First-principles data

Crystal & System & Functional & Remark & Result \\
\hline
4H-SiC & silicon vacancy (V$_{\mathrm{Si}}$), hexagonal Si site, spin moment 2 μB in charge state 0 and 3 μB in charge state -1, metastable in charge state 0 & DD-r2SCAN & may be a broken-symmetry spin state; such barriers missed their lab check, and real ones can be far lower & classical capture barrier from the configuration-coordinate curves (hole capture at charge -1) 1.58 eV; Marcus capture barrier (hole capture at charge -1) 1.50 eV \\
substrate-free ZrO$_{2}$ film with a thickness of 5 cation layers, cut parallel to the (111) plane of the polar Pca21 crystal & spontaneous polarization along c, positive termination takes up 1 NH$_{2}$⁻ and negative termination 1 H⁺, both per 46 Å² & r2SCAN+rVV10 & not checked against measurements & polar displacement in the film's middle as a share of the bulk's (along the bulk's direction) 103 %; polar displacement of the cations relative to the anions in the film's middle (in-plane magnitude) 0.237 Å; polar displacement of the cations relative to the anions in the film's middle (toward the positive face) 0.181 Å \\
gas-phase dissociative ionization e⁻ + Mo(NMe2)3 → Mo(NMe2)2⁺ + NMe2 + 2 e⁻ & - & ωB97M-V//ωB97X-D3(BJ) & not checked against measurements & thermochemical threshold energy at 0 K 8.98 eV \\
Ir/TaN/Ir sandwich with fcc (111) metal and a 15-plane, Ta-terminated B1 TaN(111) interlayer & written from the bottom layer up, lattice-matched with 4:3:4 surface cells, strains up to 0.7%, close-packed rows misoriented by 30° at the lower interface and 30° at the upper, upper lead in the same crystal orientation as the lower & r2SCAN + Landauer transport & this method missed its lab check on sharp joins of pure metals; an idealized interface; a lower structure may exist & specific resistance 2.11 fΩ m²; mean electron reflection probability 79.9 %; Landauer conductance per area 0.3783 ×10¹⁵ S/m² \\
elementary step CHCHO* + * → CHCO* + H* on Mo(111) & - & RPBE//rev-vdW-DF2 & - & activation barrier from the adsorbed reactant 0.77 eV \\
Ge(110) surface with H termination & reaction SiH2Cl2(g) + H* → SiH2Cl* + HCl(g) (exchange with a surface group; the two bonds swap partners) at a surface Ge atom, lateral cell area of 1.36 nm² & rev-vdW-DF2//r2SCAN+rVV10 & not checked against measurements & adsorption energy before reaction (negative if bound) -0.25 eV; reaction energy (from the separated reactants to the separated products) 0.52 eV; reaction energy (from the separated reactants to the adsorbed products, before desorption) 0.36 eV; desorption energy of the gaseous product 0.16 eV \\
O$_{2}$ adsorbed on α-quartz SiO$_{2}$(0001) with 9.7 × 10¹⁴ geminal silanols per cm² & molecular adsorption, coverage 0.70 nm⁻² & r2SCAN+rVV10 in VASP & this method missed its lab check & adsorption energy (negative if bound) -0.16 eV \\
Ni impurity at the (10$\bar{1}$1) symmetric tilt boundary with [1$\bar{2}$10] tilt axis in hexagonal close-packed Ru & solute concentration at the boundary of 1 atom/0.66 nm² & DFT (r2SCAN) & only its sign was checked against measurements & Rice-Wang change in the work of separation per solute atom (negative if embrittling) (solute at its most stable site on either fracture surface) -0.17 eV; change in the work of separation per area (solute at its most stable site on either fracture surface) -0.04 J/m² \\
a-Si$_{2}$N$_{2}$O (NH$_{2}$: 1.7 nm⁻², OH: 3.4 nm⁻², NH: 3.4 nm⁻²) & reaction N-H* + MoF6 → N-MoF5* + HF, slab cell with a surface area of 1.18 nm² & HSE06-D3(BJ)//r2SCAN+rVV10 & r2SCAN+rVV10 missed its lab check on barriers; its edge-sharing tetrahedra may be unusually reactive; one patch of a glass that a learned potential made; the slab has a lower form & transition-state energy (relative to the separated reactants) -0.08 eV \\
NH$_{2}$/NH-terminated amorphous Si$_{3}$N$_{4}$ (4.3 NH$_{2}$/nm², 4.3 NH/nm²) & full inhibitor layer of trimethoxy(phenyl)silane (bound by SiPh(OMe)3 + H* → SiC8H11O2* + CH4O), lateral cell area 1.16 nm², 1.7 molecules per square nanometre & rev-vdW-DF2//r2SCAN+rVV10 & r2SCAN+rVV10 missed its lab check on layers' densities and losses; one patch of a glass that a learned potential made; the slab has a lower form; this layer may not form & mean reaction energy per molecule -0.35 eV; reaction energy of putting back the most weakly held molecule -0.29 eV \\
Mn at the coincidence interface of Ir(111) with O-terminated α-quartz SiO2(0001) & one solute atom per 0.83 nm², matched at 13:4 surface cells, rotated by 13.9°, SiO2 strained by -0.4% and -0.4% & DFT-PBEsol & the same calculation in r2SCAN missed its lab check; an idealized interface, with no sites tried inside the SiO2; the partner has distorted; a lower, rearranged form isn't counted; the fracture surfaces are metastable; the bare oxygen-rich face may have a lower form & Rice-Wang change in the work of separation per solute atom (negative if embrittling) (solute on the Ir fracture surface) 0.65 eV \\
the gas-phase ion-pair formation e⁻ + SiHFClBr → SiHClBr⁺ + F⁻ + e⁻ & - & r2SCAN-D4//ωB97X-D3(BJ) & not checked against measurements & thermochemical threshold energy at 0 K 10.95 eV \\